At the DFT (r2SCAN) level, PdNiB in P21/m, #11 shows a ΔHf of -0.20 eV atom⁻¹.
According to DFT (r2SCAN), AgKSO4 in P31c, #159 has a ΔHf of -1.49 eV atom⁻¹.
According to DFT (r2SCAN), La6SnGe2 in Immm has a ΔHf of -0.70 eV atom⁻¹.
At the DFT (r2SCAN) level, Ti6ZnIn in P4/mmm shows a ΔHf of -0.14 eV atom⁻¹.
According to DFT (r2SCAN), TaYbNa5P4 in Cc, #9 has a ΔHf of -0.79 eV atom⁻¹.
According to DFT (r2SCAN), AlMg6O8 in Fm-3m, #225 has a ΔHf of -2.83 eV atom⁻¹.
According to DFT (r2SCAN), AgGe2BO6 in C2/c, #15 has a ΔHf of -1.71 eV atom⁻¹.
According to DFT (r2SCAN), Mg2Ag4Ga in P1 has a ΔHf of -0.10 eV atom⁻¹.
According to DFT (r2SCAN), In6Au3Sr2 in P-62m, #189 has a ΔHf of -0.55 eV atom⁻¹.
According to DFT (r2SCAN), Ti8Ca3S16 in C2/m, #12 has a ΔHf of -1.76 eV atom⁻¹.
According to DFT (r2SCAN), LaPdSbO6 in P-31c has a ΔHf of -1.91 eV atom⁻¹.
At the DFT (r2SCAN) level, LiTh2P3O12 in Cc, #9 shows a ΔHf of -3.11 eV atom⁻¹.
According to r2SCAN+rVV10, C21H16O3 in P21, #4 has a ΔHf of -0.13 eV atom⁻¹.
According to DFT (r2SCAN), BaAg3In2 in Cmcm has a ΔHf of -0.28 eV atom⁻¹.
At the DFT (r2SCAN) level, NpYGe2O8 in I-4m2, #119 shows a ΔHf of -2.68 eV atom⁻¹.
According to r2SCAN+rVV10, AuAg3I8 in C2/m, #12 has a ΔHf of -0.14 eV atom⁻¹.
According to DFT (r2SCAN), Re2Nd4O11 in P42/n, #86 has a ΔHf of -2.96 eV atom⁻¹.
At the DFT (r2SCAN) level, BeZnSe2 in R3m, #160 shows a ΔHf of -0.85 eV atom⁻¹.
At the DFT (r2SCAN) level, Ba2Pt in P42/mnm shows a ΔHf of -0.72 eV atom⁻¹.
According to r2SCAN+rVV10, U2LiNa3Te6 in C2/m, #12 has a ΔHf of -1.11 eV atom⁻¹.
According to DFT (r2SCAN), Mg3PN in P21/m has a ΔHf of -0.82 eV atom⁻¹.
According to r2SCAN+rVV10, C6H6S6 in P21/c, #14 has a ΔHf of 0.11 eV atom⁻¹.
According to DFT (r2SCAN), EuOHI in C2/m, #12 has a ΔHf of -1.98 eV atom⁻¹.
At the r2SCAN+rVV10 level, Rb3Sb2I6Cl3 in P-3m1, #164 shows a ΔHf of -1.17 eV atom⁻¹.